Calculated properties

| formula | space group | case | method | theoretical band gap [eV] |
|---|---|---|---|---|
| Al1 Ga3 Ge2 Rb4 Si2 | Imm2, orthorhombic | uniaxial [001] strain of +2.4%, laterally clamped | PBEsol | 0.00 |
| Ag2 In2 S3 Se3 Zn2 | P1, triclinic | - | HSE06 | 1.26 |
| Cd1 Cl1 Fr1 I2 | P4/mmm, tetragonal | - | HSE06 | 1.12 |
| Al1 Ca1 Ir2 Ta1 | I-4m2, tetragonal | - | WC | 0.00 |